- Sr2AuC (space group Cmcm), (001) surface plane, film thickness 5.0 Å: DFT-PBEsol work function Φ 3.06 eV